| formula | space group | functional | volume [Å³ per atom] |
|---|---|---|---|
| MoGeSi | I4mm | PBEsol | 14.0 |